DFT results

Sr3SSe2 in P-3m1, #164, ε_[1-100] = +1%, uniaxial
functional: DFT-PBEsol
strain-induced change in total energy: 0.594 meV/atom
uniaxial stress (+ tensile, − compressive): 0.667 GPa